## the gas-phase dissociation PbO⁻ → Pb + O⁻
ωB97M-V//ωB97X-D3(BJ) results
remark: not checked against measurements; unsure, as CCSD(T) disagrees; an atom's spin-orbit lowering may be too small
dissociation energy at 0 K: 3.21 eV

## O_i in a-In-Ga-Zn-O (In:Ga:Zn = 2:1:2), at a site where it rests at charge 0 as a peroxide ion, with O bonded to Zn at 1.99 Å, Zn at 2.05 Å, and O bonded to Ga at 2.10 Å, In at 2.24 Å, Zn at 2.25 Å
HSE06 hybrid DFT results
remark: a learned potential made the glass; not checked against measurements, and a related check on crystals missed; one site in one model
transition level above valence band (0/-2): 1.54 eV

## single interstitial Cu atom in a-SiBCN:H with 8% H, charge -1, Fermi level at mid-gap, mean over cells' lowest sites
DD-PBE0 on r2SCAN geometries results
remark: not checked against measurements; the glass is a bond-switching model; the guest binds to a flaw of the glass in some cells; the glass settled further in some cells
solution energy (against a free Cu atom): -2.85 eV

## Si$_{2}$N$_{2}$O in the amorphous state, reaction Si-O + NH3 → Si-NH2 + H-O of one molecule with one Si-O bond, at the bond with the lowest transition state found
PBE0-D3(BJ) on r2SCAN+rVV10 geometries results
remark: barely checked against measurements; a learned potential made the glass; probably about 0.2 eV too low, to judge by coupled cluster on molecules; the attacked bond doesn't fully break
activation barrier (from the molecule's lowest state beside the bond): 1.28 eV

## amorphous phase of In-Ga-Zn-O with 1:4:1 cation stoichiometry, O atom (bonded to 1 In, 2 Ga and 1 Zn; 3.27 Å from the defect) at an O vacancy (charge +2; the missing O was bonded to 1 In and 2 Ga; nearest metals Ga at 1.7 Å, Ga at 2.1 Å, In at 2.8 Å, Zn at 3.0 Å and Ga at 3.4 Å)
HSE06 on r2SCAN geometries results
remark: such values missed their lab check; a learned potential made the glass; the sign means little, as η is near 1
quadrupole coupling C_Q of ¹⁷O: -2.45 MHz

## otherwise H-terminated Si(001)-2×1, band of the antisymmetric deformation of GeH3 bonded to Ge (2 modes per cell) at the reacting site before the step GeH3* → GeH* + H2(g) (at the two atoms of one dimer (Ge-GeH3 and Ge-H)), 2.4 nm² cell
DFT (PBEsol) results
harmonic wavenumber (intensity-weighted mean): 842 cm-1

## the gas-phase dissociative electron attachment e⁻ + SiH3CH2SiH2Me → SiH3CH2SiHCH3⁻ + H, parent molecule: 1,3-disilabutane
PBE0-D3(BJ)//ωB97X-D3(BJ) results
remark: not checked against measurements
thermochemical threshold energy at 0 K: 2.61 eV

## amorphous ZrO2, one Kr atom, at one cell's lowest site, centred 2.08 Å from the nearest atom of the undisturbed glass, closest contact Kr to O 2.70 Å
PBE0-D3(BJ) on r2SCAN+rVV10 geometries results
remark: not checked against measurements; a learned potential made the glass
solution energy (from the free gas, negative if bound): 1.76 eV

## amorphous InGaZnO4 of low density (5.24 g/cm³), O atom (bonded to 2 Ga and 1 Zn; 2.81 Å from the defect) at an O vacancy holding one H (charge -1; as H on metal; the missing O was bonded to 2 In and 1 Zn; nearest metals In at 1.6 Å, In at 1.8 Å, Zn at 2.2 Å, Zn at 2.6 Å and In at 3.4 Å)
LAK on r2SCAN geometries results
remark: such values missed their lab check; a learned potential made the glass; metals trap two of the electrons, and in HSE06 such forms are almost never as stable as charge +1; the sign means little, as η is near 1
quadrupole coupling C_Q of ¹⁷O: 4.09 MHz

## bare Ru(0001), reaction Ru(EtCp)(NC4H4) → Ru(EtCp)* + NC4H4* (Ru(EtCp)(NC4H4) = (ethylcyclopentadienyl)(pyrrolyl)ruthenium) at a full inhibitor layer of bis(dimethylamino)dimethylsilane (bound by SiMe2(NMe2)2 → SiC6H17N2* + ½ H2; 1.9 per nm²), 1.57 nm² cell
r2SCAN+rVV10 results
remark: not checked against measurements; the inhibitors move aside, over an unknown barrier
reaction energy (from the separated reactants to the adsorbed products): -0.85 eV

## ceria (CeO$_{2}$) (space group #225), substitutional Nb on the Ce site, with the pure elements as reservoirs
rev-vdW-DF2 with HSE06 band edges results
remark: not checked against measurements
formation energy with Fermi level in mid gap: 2.07 eV
most stable charge with Fermi level in mid gap: 1 e

## wurtzite-structure GaN with 8.33% of its cation sites occupied by Lu, (0001) film at +3% biaxial strain, one quasi-random Ga44Lu4N48 cell
DFT-LDA results
remark: not checked against measurements
lattice constant a: 3.291 Å
lattice constant c: 5.068 Å

## ZnO:Ge (P63mc, [Ge] = 2.6×10²¹ cm⁻³, 6.25% of Zn sites), periodic array of neutral dopants, at the undoped r2SCAN lattice, no spin-orbit coupling
TASK on r2SCAN geometries results
remark: not checked against measurements
shift on doping of the lowest level into which the valence band edge splits: -0.445 eV
spectral weight of the lowest level into which the valence band edge splits: 10 %
shift on doping of the second-lowest level into which the valence band edge splits: 0.180 eV
spectral weight of the second-lowest level into which the valence band edge splits: 61 %

## the reaction 3 Ir(CH2CHCH2)3(g) + SiH2Cl2(g) → Ir3Si(s) + 9/2 CH3CHCH2(g) + 9/2 CH2CCH2(g) + 2 HCl(g)
optB88-vdW//rev-vdW-DF2 results
remark: this method missed its lab check, putting depositions too far uphill
electronic reaction energy: 1.64 eV
reaction free energy with each gas at 1 bar (200 °C): -4.80 eV
reaction free energy with each gas at 1 bar (300 °C): -6.03 eV
reaction free energy with each gas at 1 bar (400 °C): -7.24 eV

## α-cristobalite SiO$_{2}$(101) terminated by 4.9 non-geminal single silanol groups per nm², reaction O-SiH3* + H2O + H2O → O-SiH2(OH)* + H2 + H2O (co-reactant's ligand exchange; following O-H* + SiH3(NiPr2) → O-SiH3* + HNiPr2; the grafted Si is bonded to one O of the surface), 1.63 nm² cell
r2SCAN+rVV10 results
length of the new Si-O bond in the product: 1.62 Å

## P$_{4}$Ru$_{6}$Sc (space group #187), r2SCAN structure
r2SCAN + SOC + Boltzmann transport with a constant mean free path results
remark: not checked against measurements
transverse orbital magnetoresistance Δρ/ρ (averaged over three axes, with field times mean free path at 100 T nm): 1.3 %
transverse orbital magnetoresistance Δρ/ρ (averaged over three axes, with field times mean free path at 1000 T nm): 46 %
longitudinal orbital magnetoresistance Δρ/ρ (averaged over three axes, with field times mean free path at 100 T nm): 0.72 %
longitudinal orbital magnetoresistance Δρ/ρ (averaged over three axes, with field times mean free path at 1000 T nm): 24 %